Q: What does PBEsol ΔSCF on r²SCAN+rVV10 geometries give for a surface Co atom (bonded to 9 Co, and to Al of the adsorbate; level with the adsorbate-free surface's top heavy atom; one of 3 alike) beside the adsorbed product of the step AlMe* → Al* + Me* (earlier: AlMe3 monomer dissociates at its bond to Me, then the fragment gives Me to the face) on bare Co(0001) (coverage 1.19 per nm²) (remark: its lab check passed, but had no case like this; its calibration, in a metal, may not carry over; the product may have lower forms; about the mean of a spin-split line)?
A: The Co 2p3/2 core-level binding energy relative to E<sub>F</sub> (calibrated against one experimental peak) is 778.25 eV.